Relaxed structures from a DFT study of an O vacancy holding one H in amorphous In-Sn oxide (In:Sn = 1:1)

They can include metastable forms and reference structures, such as a clean host or a free molecule. Learned potentials proposed many of the starting structures, and made any amorphous part.

A periodic cell (HIn28O97Sn28, charge +1), relaxed in HSE06:
154
Lattice="12.6135 0 0 0 12.6135 0 0 0 12.6135" pbc="T T T"
O 1.791 5.44 0.011
Sn 6.816 7.903 0.113
In 5.348 11.733 0.091
O 3.59 10.266 0.166
O 6.863 2.92 0.493
O 4.017 3.684 0.517
O 9.783 9.599 0.486
O 4.765 1.063 0.579
In 12.541 0.885 0.817
In 10.04 7.347 0.812
O 1.662 1.989 1.002
In 11.708 10.444 0.972
In 7.336 4.903 1.056
O 0.903 11.614 1.131
O 8.522 0.21 1.325
In 1.059 3.954 1.261
O 10.703 5.371 1.337
O 5.495 8.757 1.319
O 9.737 2.813 1.424
O 8.002 7.078 1.57
Sn 3.485 8.538 1.573
Sn 8.415 10.808 1.568
Sn 5.343 2.502 1.776
O 1.513 8.131 1.815
O 3.822 6.516 1.869
O 6.367 11.548 2.173
O 11.395 8.713 2.345
O 10.202 11.194 2.574
O 5.66 4.308 2.668
O 12.254 3.634 2.831
In 9.77 0.725 2.933
O 11.858 0.787 2.855
Sn 10.271 4.12 2.916
O 8.28 4.823 2.992
O 6.979 2.02 3.08
O 2.159 4.278 3.085
O 8.085 9.608 3.132
O 4.607 1.084 3.223
In 5.947 9.637 3.201
O 3.796 9.681 3.178
In 3.93 5.241 3.47
Sn 0.374 8.305 3.503
In 7.788 6.805 3.747
Sn 6.471 0.262 3.892
O 0.841 10.3 3.861
O 9.66 2.463 4.011
O 5.991 7.725 3.982
In 10.1 9.589 4.016
O 12.515 6.495 4.223
O 9.601 7.544 4.199
In 0.007 12.153 4.248
O 1.949 1.613 4.269
Sn 0.906 3.278 4.335
In 7.035 3.683 4.37
O 8.339 12.425 4.442
O 2.005 8.102 4.679
O 5.714 11.133 4.831
H 4.752 11.295 4.83
Sn 3.825 1.745 4.915
O 10.33 4.795 4.861
Sn 2.684 9.977 4.925
O 4.499 3.617 4.972
O 10.912 11.159 5.333
O 6.814 5.6 5.404
O 3.716 6.053 5.396
Sn 10.802 6.65 5.541
O 11.644 8.611 5.483
O 5.716 1.144 5.641
O 12.099 2.819 5.707
In 1.469 6.474 5.819
Sn 10.044 2.914 5.898
In 5.33 7.464 5.912
O 1.547 4.357 5.962
O 4.196 9.179 6.131
O 0.496 0.023 6.155
O 8.128 3.42 6.172
In 9.065 11.845 6.387
O 10.033 1.051 6.748
Sn 4.271 4.601 6.744
O 3.24 1.635 6.784
O 9.096 6.636 6.843
O 1.358 10.105 6.849
In 2.408 12.121 6.77
O 12.173 6.035 6.867
O 6.868 8.669 6.907
Sn 11.766 10.045 6.998
In 5.737 10.383 7.003
O 9.646 9.764 7.086
Sn 12.569 4.132 7.335
Sn 7.538 5.128 7.293
O 5.891 3.677 7.455
O 7.209 11.808 7.488
In 11.951 0.849 7.647
O 5.312 6.138 7.559
In 6.143 1.629 7.69
O 10.666 3.537 7.723
O 2.24 6.865 7.743
O 4.181 11.4 7.832
Sn 8.55 8.319 8.021
O 0.66 2.42 8.206
O 3.081 4.167 8.266
In 2.044 8.886 8.435
O 11.458 11.565 8.375
O 12.493 8.815 8.451
O 2.091 0.224 8.735
Sn 2.684 2.181 8.669
O 7.753 1.36 8.943
O 7.452 6.752 8.93
O 8.281 4.347 8.964
O 4.551 1.35 9.203
O 0.5 4.771 9.228
O 3.961 8.372 9.2
In 9.415 2.628 9.312
O 10.066 7.493 9.341
Sn 2.163 5.782 9.407
In 5.426 6.879 9.49
O 7.95 9.716 9.454
In 7.449 11.98 9.632
Sn 3.736 12.092 9.645
O 11.191 1.363 9.666
In 9.063 5.863 10.203
Sn 11.788 8.153 10.163
O 2.518 10.312 10.169
In 12.567 2.987 10.34
O 1.155 7.363 10.285
O 2.107 2.715 10.534
O 10.711 4.266 10.473
O 3.854 5.699 10.502
Sn 11.203 12.016 10.5
O 10.899 9.889 10.609
O 5.203 10.987 10.555
O 9.19 11.77 10.733
O 0.482 12.351 10.942
O 5.81 8.229 11.048
Sn 4.102 9.248 10.992
Sn 8.959 9.725 11.177
O 9.284 2.288 11.415
O 6.793 0.18 11.537
O 3.14 12.554 11.518
O 8.573 7.745 11.655
O 11.56 7.215 11.945
Sn 1.683 11.13 11.955
O 8.719 5.078 12.117
O 0.495 9.487 12.11
In 3.127 1.935 12.183
O 3.263 7.758 12.253
O 12.17 3.011 12.435
Sn 10.297 3.847 12.408
Sn 7.976 1.407 12.481
In 1.021 7.433 12.472
Sn 3.873 5.662 12.604
O 5.905 6.018 12.594
O 7.35 10.101 12.565
O 11.054 12.279 12.588

A periodic cell (HIn28O97Sn28, charge +1), relaxed in r2SCAN:
154
Lattice="12.6135 0 0 0 12.6135 0 0 0 12.6135" pbc="T T T"
Sn 3.9 5.637 0.003
Sn 6.827 7.888 0.121
O 3.598 10.275 0.131
In 5.393 11.669 0.111
O 6.885 2.858 0.501
O 4.017 3.651 0.541
O 9.803 9.604 0.484
O 4.763 0.995 0.617
In 12.532 0.915 0.849
In 10.049 7.343 0.85
In 11.731 10.434 0.967
O 1.703 1.955 1.081
In 7.327 4.867 1.074
O 0.923 11.635 1.129
O 8.575 0.178 1.277
In 1.125 3.937 1.265
O 5.515 8.773 1.327
O 10.721 5.367 1.35
O 9.781 2.777 1.469
Sn 3.502 8.53 1.538
O 8.002 7.053 1.588
Sn 8.428 10.794 1.576
Sn 5.365 2.444 1.807
O 1.521 8.11 1.806
O 3.84 6.51 1.869
O 6.41 11.517 2.134
O 11.396 8.65 2.329
O 5.727 4.309 2.59
O 10.27 11.178 2.608
O 12.274 3.672 2.821
In 9.73 0.785 2.912
O 11.842 0.83 2.873
Sn 10.27 4.133 2.941
O 8.292 4.796 3.018
O 6.959 1.925 3.131
O 2.238 4.298 3.107
O 8.116 9.543 3.113
O 3.792 9.734 3.095
O 4.539 1.061 3.262
In 5.955 9.623 3.26
In 4.047 5.274 3.494
Sn 0.377 8.229 3.493
In 7.761 6.783 3.769
O 0.859 10.246 3.824
Sn 6.44 0.13 3.948
O 9.652 2.488 4.048
O 5.905 7.65 3.967
In 10.084 9.542 4.018
O 9.614 7.489 4.18
In 12.458 12.004 4.154
O 12.565 6.402 4.258
Sn 0.872 3.57 4.382
In 7.035 3.637 4.4
O 8.394 12.435 4.432
O 1.926 1.812 4.511
O 2.056 8.069 4.615
Sn 2.762 9.948 4.813
O 5.803 11.044 4.784
O 4.718 3.621 4.88
O 10.338 4.793 4.897
Sn 3.941 1.761 5.002
H 1.365 1.231 5.192
O 6.848 5.591 5.415
O 3.71 5.983 5.447
O 11.664 8.58 5.443
O 10.936 11.131 5.37
Sn 10.787 6.638 5.582
O 5.727 1.063 5.73
O 12.131 2.913 5.74
O 0.635 0.251 5.923
Sn 10.059 2.927 5.934
In 1.51 6.545 5.883
In 5.311 7.415 5.956
O 1.579 4.444 6.072
O 4.135 9.144 6.126
O 8.122 3.364 6.229
In 9.079 11.874 6.387
O 10.124 1.05 6.745
In 2.436 11.951 6.677
O 3.469 2.383 6.826
Sn 4.224 4.453 6.775
O 1.299 10.13 6.833
In 5.755 10.451 6.795
O 12.172 6.107 6.93
O 9.091 6.631 6.854
O 6.843 8.665 6.882
Sn 11.733 9.983 7.014
O 9.636 9.737 7.062
Sn 7.5 5.102 7.335
Sn 12.56 4.205 7.418
O 5.92 3.665 7.524
O 7.23 11.831 7.478
In 12.065 0.849 7.613
O 5.31 6.068 7.576
In 6.224 1.633 7.737
O 10.658 3.587 7.761
O 2.237 6.921 7.783
O 4.203 11.368 7.795
Sn 8.517 8.306 8.012
O 0.694 2.468 8.216
O 11.513 11.574 8.313
O 3.09 4.286 8.433
O 12.501 8.773 8.435
In 2.061 8.927 8.432
O 2.151 0.293 8.522
Sn 2.723 2.264 8.71
O 7.456 6.743 8.944
O 7.802 1.326 9.012
O 8.273 4.331 9.016
O 4.565 1.35 9.205
O 3.968 8.341 9.195
In 9.446 2.624 9.331
O 0.482 4.824 9.31
O 10.065 7.489 9.337
Sn 2.179 5.83 9.462
In 5.431 6.841 9.505
O 7.951 9.705 9.45
O 11.231 1.362 9.635
In 7.408 11.905 9.628
Sn 3.746 12.097 9.593
O 2.528 10.332 10.116
In 9.069 5.864 10.236
Sn 11.792 8.133 10.163
O 1.176 7.414 10.313
In 12.58 2.986 10.367
O 10.732 4.258 10.502
O 5.225 10.984 10.505
Sn 11.208 12.026 10.479
O 2.102 2.686 10.584
O 3.886 5.71 10.555
O 10.911 9.893 10.569
O 9.187 11.777 10.737
O 0.518 12.323 10.825
O 5.843 8.233 11.04
Sn 4.126 9.247 10.963
Sn 8.976 9.713 11.172
O 9.357 2.245 11.437
O 6.757 0.157 11.507
O 3.13 12.563 11.457
O 8.601 7.721 11.665
Sn 1.686 11.141 11.931
O 11.557 7.198 11.953
O 8.716 5.036 12.14
O 0.5 9.491 12.108
In 3.148 1.899 12.22
O 3.271 7.758 12.241
Sn 7.981 1.357 12.422
Sn 10.314 3.831 12.441
O 12.202 2.987 12.473
In 1.02 7.421 12.482
O 7.359 10.09 12.546
O 1.804 5.423 12.601
O 5.928 6.002 12.574
O 11.095 12.277 12.565

A periodic cell (HIn28O97Sn28, charge +1), relaxed in HSE06:
154
Lattice="12.6135 0 0 0 12.6135 0 0 0 12.6135" pbc="T T T"
O 1.809 5.433 0.03
Sn 6.823 7.883 0.115
O 3.607 10.274 0.125
In 5.402 11.678 0.094
O 6.906 2.845 0.516
O 4.04 3.646 0.507
O 9.801 9.623 0.497
O 4.773 1.002 0.593
In 12.535 0.924 0.856
In 10.045 7.346 0.862
In 11.734 10.438 0.941
O 1.693 1.974 1.045
In 7.325 4.866 1.073
O 0.916 11.652 1.103
O 8.606 0.181 1.258
In 1.118 3.945 1.284
O 5.528 8.764 1.326
O 10.711 5.365 1.353
O 9.809 2.79 1.474
Sn 3.523 8.518 1.526
O 8.006 7.06 1.582
Sn 8.438 10.808 1.577
Sn 5.377 2.436 1.797
O 1.549 8.102 1.812
O 3.856 6.502 1.865
O 6.428 11.536 2.12
O 11.412 8.666 2.328
O 5.72 4.295 2.574
O 10.299 11.189 2.617
In 9.723 0.807 2.904
O 11.839 0.835 2.873
O 12.306 3.687 2.856
Sn 10.297 4.139 2.945
O 8.299 4.799 3.009
O 6.968 1.94 3.141
O 2.257 4.253 3.107
O 8.137 9.579 3.111
O 3.812 9.726 3.069
In 5.977 9.641 3.245
O 4.574 1.093 3.261
In 4.036 5.25 3.479
Sn 0.402 8.26 3.479
In 7.776 6.78 3.759
O 0.855 10.256 3.808
Sn 6.438 0.155 3.949
O 9.679 2.499 4.039
O 5.961 7.688 3.975
In 10.1 9.528 4.002
In 12.389 11.951 4.095
O 9.613 7.491 4.18
O 12.56 6.476 4.255
Sn 0.939 3.424 4.383
In 7.043 3.662 4.388
O 8.39 12.461 4.418
O 1.999 1.747 4.583
O 2.042 8.117 4.65
Sn 2.812 9.97 4.776
O 5.822 11.063 4.763
O 4.771 3.651 4.892
O 10.361 4.801 4.889
Sn 3.946 1.819 4.986
O 6.865 5.616 5.424
O 3.71 5.977 5.421
O 10.919 11.121 5.38
H 1.08 0.975 5.5
O 11.619 8.597 5.478
Sn 10.8 6.65 5.57
O 5.695 1.06 5.738
O 12.138 2.872 5.726
O 0.573 0.208 5.927
Sn 10.074 2.929 5.919
In 1.511 6.529 5.851
In 5.325 7.423 5.937
O 1.559 4.431 6.031
O 4.192 9.159 6.063
O 8.152 3.406 6.196
In 9.072 11.878 6.359
O 10.115 1.048 6.721
In 2.432 11.842 6.712
O 3.563 2.422 6.848
Sn 4.255 4.483 6.78
In 5.768 10.458 6.772
O 12.169 6.071 6.9
O 9.105 6.645 6.862
O 6.839 8.669 6.911
O 1.212 10.142 6.951
O 9.62 9.75 7.108
Sn 11.693 9.971 7.051
Sn 7.554 5.123 7.314
Sn 12.575 4.184 7.382
O 5.962 3.726 7.531
O 7.261 11.798 7.465
O 5.249 6.115 7.566
In 12.001 0.873 7.659
In 6.175 1.686 7.741
O 10.691 3.533 7.751
O 2.178 6.933 7.773
O 4.227 11.353 7.81
Sn 8.502 8.31 8.026
O 0.701 2.444 8.183
O 11.483 11.589 8.322
O 3.088 4.301 8.414
O 2.191 0.297 8.476
O 12.42 8.743 8.473
In 1.966 8.901 8.505
Sn 2.724 2.271 8.682
O 7.429 6.724 8.926
O 7.791 1.342 8.961
O 8.322 4.343 8.986
O 4.558 1.355 9.207
O 3.898 8.315 9.231
In 9.442 2.629 9.337
O 0.501 4.793 9.274
Sn 2.172 5.834 9.435
O 10.025 7.472 9.37
In 5.4 6.855 9.487
O 7.954 9.704 9.473
In 7.456 11.926 9.59
Sn 3.748 12.1 9.591
O 11.227 1.372 9.663
O 2.528 10.334 10.125
In 9.038 5.853 10.244
Sn 11.742 8.105 10.192
O 1.134 7.385 10.314
In 12.58 3.006 10.367
O 10.733 4.261 10.517
O 5.201 10.988 10.526
Sn 11.214 12.009 10.478
O 2.095 2.661 10.554
O 3.859 5.714 10.554
O 10.902 9.876 10.61
O 9.205 11.774 10.718
O 0.518 12.258 10.774
O 5.824 8.22 11.04
Sn 4.121 9.254 10.965
Sn 8.965 9.722 11.19
O 9.327 2.265 11.436
O 3.109 12.575 11.44
O 6.786 0.145 11.486
O 8.594 7.735 11.683
Sn 1.69 11.143 11.923
O 11.562 7.214 11.989
O 8.714 5.033 12.143
O 0.523 9.493 12.135
In 3.148 1.907 12.205
O 3.273 7.759 12.244
Sn 7.978 1.35 12.417
Sn 10.312 3.831 12.443
O 12.196 2.997 12.468
In 1.034 7.428 12.484
O 11.124 12.287 12.548
Sn 3.899 5.631 12.612
O 5.926 6.003 12.585
O 7.371 10.095 12.556
